{"formula": "interstitial H in amorphous In-Ga-Zn-O with an In:Ga:Zn atomic ratio of 3:1:2", "case": "168-atom model no. 2, E_F = E_CBM, chemical potential from ½H₂", "xc": "DD-PBE0", "remark": "a learned potential made the glass; the activation energy is too high, to judge by measurements; the highest saddle's energy is only estimated", "lowest formation energy plus long-range migration barrier (charge +1) [eV]": 0.36}
{"formula": "P in place of one Ni atom 4.0 Å below the Ni/Si-terminated NiSi(111) surface", "case": "axes b < a < c", "xc": "RPBE on rescaled rev-vdW-DF2 geometries", "remark": "the same calculation in rev-vdW-DF2 missed its lab check on pure metals", "substitution energy (P taken from gaseous PH3 minus 3/2 H2, Ni returned to ferromagnetic solid Ni) [eV]": 2.65}
{"formula": "aqueous cleavage of the Si-O bond of Si(OH)2-O in the ring Si(OH)2O(Si(OH)2O)2 (a cluster model of strained SiO2) by H3PO4", "case": "associative pathway, 3 additional explicit waters, etchant concentration 1 mol/L", "xc": "PBE0-D3(BJ)/SMD//B3LYP-D4", "remark": "this method missed its lab check", "Gibbs energy barrier at 25 °C (largest rise from the reactants or any minimum reached first) [kJ/mol]": 74.6, "log10 of the Eyring rate per bond in s⁻¹ (25 °C, 1 mol/L of etchant)": -0.3}
{"formula": "gaseous OCH3", "case": "name: methoxy radical", "xc": "CCSD(T)//ωB97X-D3(BJ)", "adiabatic electron affinity [eV]": 1.54}